First-principles data

[HSEsol] stannite-type Cu2CdGeTe4: formation energy = -0.27 eV/atom
[DFT (PBE)] thallium(I) arsenate [P63mc, No. 186]: formation energy = -1.04 eV/atom
[r2SCAN meta-GGA] Ca4Gd3At17 [P1, No. 1]: formation energy = -1.42 eV/atom
[r2SCAN meta-GGA] CsKPt [Pnma]: formation energy = -0.10 eV/atom
[r2SCAN meta-GGA] Ba5GeO3 [Cmcm, No. 63]: formation energy = -1.95 eV/atom
[r2SCAN+rVV10] Cs2PtI5 [P4/mmm, No. 123]: formation energy = -1.01 eV/atom
[r2SCAN meta-GGA] Y2TeI4 [C2/m, No. 12]: formation energy = -1.56 eV/atom
[r2SCAN meta-GGA] cubic Laves phase EuPd2: formation energy = -0.75 eV/atom
[r2SCAN+rVV10] YCCl [C2/m, No. 12]: formation energy = -1.54 eV/atom
[r2SCAN+rVV10] Eu2AgAlSn2 [P3m1]: formation energy = -0.60 eV/atom
[r2SCAN+rVV10] KAgPtBr6 [R3, No. 146]: formation energy = -0.74 eV/atom
[r2SCAN meta-GGA] Ti4MoCu [P4/mmm, No. 123]: formation energy = -0.02 eV/atom
[r2SCAN meta-GGA] B4 magnesium selenide: formation energy = -1.47 eV/atom; vs observed: MgSe (phase not stated): formation enthalpy = -272.9 kJ/mol
[r2SCAN+U] NaVO2 [I41/a, No. 88]: formation energy = -2.31 eV/atom
[r2SCAN meta-GGA] NpTe2 [Immm, No. 71]: formation energy = -1.18 eV/atom
[r2SCAN0] α-lithia: formation energy = -2.01 eV/atom; vs observed: formation enthalpy = -596 kJ/mol, or -2.06 eV/atom (298 K)